First-principles data

We ran HSE on Y2Ta2C3(0 0 1) surface [C2/m] (10.9-Å-thick slab) and found that its density of states N(E) averaged over approximately E_F ± 0.2 eV is 0.286 states/eV per atom. We ran r2SCAN+SOC on V4W [R-3m] and found that its density of states N(E) averaged over approximately E_F ± 0.2 eV is 1.402 states/eV per atom. When CaY2Ru(1 1 0) surface [P4/mmm] (9.6-Å-thick slab) is calculated with r²SCAN, the density of states N(E) averaged over approximately E_F ± 0.2 eV is 0.930 states/eV per atom. When ZnSnBi2(1 1 0) surface [I-42d] (6.9-Å-thick slab) is calculated with LDA, the density of states N(E) averaged over approximately E_F ± 0.2 eV is 0.192 states/eV per atom. We ran HSE06+D3(BJ) on a sheet of MoVS3Se [Cm] (2 layers) and found that its density of states N(E) averaged over approximately E_F ± 0.2 eV is 0.328 states/eV per atom. We ran SOGGA on Fe5PtPdNi3(0 1 0) surface [Amm2] (5.4-Å-thick slab) and found that its density of states N(E) averaged over approximately E_F ± 0.2 eV is 0.966 states/eV per atom and its largest single-site spin moment (m_max) is 3.064 μ_B. When Hf4ZrC5(1 1 0) surface [I4/m] (15.5-Å-thick slab) is calculated with HSEsol, the density of states N(E) averaged over approximately E_F ± 0.2 eV is 0.091 states/eV per atom. We ran r²SCAN on Mg2Pd3Sn(10-10) surface [P-3m1] (15.6-Å-thick slab) and found that its density of states N(E) averaged over approximately E_F ± 0.2 eV is 0.366 states/eV per atom. When the (11-20) surface of LaPt4CuGa2 [R-3m] (10.6 Å film) is calculated with BEEF-vdW, the density of states N(E) averaged over approximately E_F ± 0.2 eV is 0.438 states/eV per atom. When Sc4Pd5Ag(1 1 0) surface [P4/mmm] (4.7-Å-thick slab) is calculated with rev-vdW-DF2, the density of states N(E) averaged over approximately E_F ± 0.2 eV is 0.724 states/eV per atom. We ran GGA-PBEsol on the (110) surface of Au3Cu2Ge [P4/mmm] (8.8 Å film) (remark: doubtful) and found that its density of states N(E) averaged over approximately E_F ± 0.2 eV is 0.270 states/eV per atom. When a slab model of the (100) surface of HfPd2Au6 (~12 Å thick, indexed on the ordered crystal's axes, outermost Au replaced by Hg) is calculated with GGA-PBEsol, the density of states N(E) averaged over approximately E_F ± 0.2 eV is 0.393 states/eV per atom. When the (100) surface of MgRu2Ge2 [I4/mmm] (4.2 Å film) is calculated with HSE (remark: doubtful), the density of states N(E) averaged over approximately E_F ± 0.2 eV is 0.826 states/eV per atom. When a slab model of the (100) surface of FePd2Cu (t_film ≈ 8 Å, surface ∥ parent {110}_tet, Ag replacing the outermost Cu) is calculated with r²SCAN, the density of states N(E) averaged over approximately E_F ± 0.2 eV is 0.628 states/eV per atom, the spin polarization near E_F is -58.67 % and the largest single-site spin moment (m_max) is 3.540 μ_B. When D0a NbNi3(0 0 1) surface (4.5-Å-thick slab) is calculated with HSE, the density of states N(E) averaged over approximately E_F ± 0.2 eV is 0.656 states/eV per atom. We ran r²SCAN on Pd2AuZn6(10-10) surface [P-62m] (19.1-Å-thick slab) and found that its density of states N(E) averaged over approximately E_F ± 0.2 eV is 0.327 states/eV per atom. When BaSr2Pd [Cmcm] is calculated with GGA-PBEsol, the density of states N(E) averaged over approximately E_F ± 0.2 eV is 0.570 states/eV per atom, the Hill shear modulus is 9.98 GPa, the aggregate Young's modulus Y (VRH) is 25.29 GPa, the Hill-averaged Poisson ratio is 0.267, the longitudinal acoustic velocity (polycrystalline average) is 2.648 km/s and the polycrystalline shear wave velocity is 1.494 km/s. When NiGeP3(0 1 0) surface [Cc] (15.8-Å-thick slab) is calculated with r2SCAN+rVV10, the density of states N(E) averaged over approximately E_F ± 0.2 eV is 0.277 states/eV per atom. We ran vdW-DF-cx on the (11-20) surface of Ni2Au3CuSn6 [P-31m] (7.2 Å film) and found that its density of states N(E) averaged over approximately E_F ± 0.2 eV is 0.554 states/eV per atom. When Zr4InC2S(11-20) surface [P-6m2] (8.4-Å-thick slab) is calculated with HSE, the density of states N(E) averaged over approximately E_F ± 0.2 eV is 0.459 states/eV per atom. We ran LDA on an isolated sheet of NbWSSe3 [Pmn2_1] (2-layer-thick film) and found that its density of states N(E) averaged over approximately E_F ± 0.2 eV is 0.465 states/eV per atom. We ran r2SCAN-L on Hf4VN4 [I4/m] and found that its density of states N(E) averaged over approximately E_F ± 0.2 eV is 0.378 states/eV per atom. When YAu6Al [C2/m] is calculated with HSE, the density of states N(E) averaged over approximately E_F ± 0.2 eV is 0.236 states/eV per atom. We ran GGA-PBEsol on Mg2Rh3Ge2(10-11) surface [R-3m] (3.6-Å-thick slab) and found that its density of states N(E) averaged over approximately E_F ± 0.2 eV is 0.719 states/eV per atom.